1. α-quartz SiO2 (space group P3221), Au on Si's site, charge -2, spin 1/2, about C1 symmetry, nucleus: O with 1 Si at 1.57 Å and 1 Au at 1.97 Å, 1.97 Å from the atom with the most spin, the higher in isotropic coupling's size of 2 such: HSE06 hybrid DFT ¹⁷O HFC principal value A_ii (lowest in magnitude) -5.75 MHz, ¹⁷O A-tensor eigenvalue of intermediate magnitude -6.31 MHz, ¹⁷O HFC principal value A_ii (greatest in magnitude) -33.4 MHz, core-polarization contribution to the ¹⁷O isotropic hyperfine coupling constant 6.42 MHz
2. baddeleyite-type hafnium dioxide, N dopant on an O site, charge +2, spin 1/2, on the O site with 3 Hf at a mean 2.08 Å, about C1 symmetry, nucleus: O with 3 Hf at 2.05 to 2.11 Å, 2.71 Å from the atom with the most spin: HSE06 hybrid DFT ¹⁷O HFC principal value A_ii (lowest in magnitude) -3.92 MHz, ¹⁷O A-tensor eigenvalue of intermediate magnitude -3.99 MHz, ¹⁷O HFC principal value A_ii (greatest in magnitude) -18.4 MHz, core-polarization contribution to the ¹⁷O isotropic hyperfine coupling constant 3.78 MHz